galena (PbS) in Fm-3m, fluorine on the sulfur site by r2SCAN+rVV10 => nearest-neighbour F–Pb distance, charge state +1 2.56 Å, displacement of F from the lattice site in charge state +1 0.69 Å